First-principles data

PBE+D3(BJ) run on h-gallium(II) telluride, free-standing 2D crystal, 4-layer-thick film finished: electron affinity = 4.22 eV
LDA+SOC run on HfTiSe4 (P-3m1) finished: N(E) within ~0.4 eV of EF = 0.323 states/eV per atom